Computed values

B3LYP-D4/C-PCM predicts that the second transition state in the aqueous cleavage of the Si-O bond of Si(OH)3-OC2H5 (a cluster model of deposited SiO2) by HF (3 further explicit waters, etchant at 1 mol/L, associative path; at this point: 2 H transfers) has a Si–O_LG distance (LG: leaving group) of 1.752 Å and an abs(ν_imag) of 679 cm⁻¹.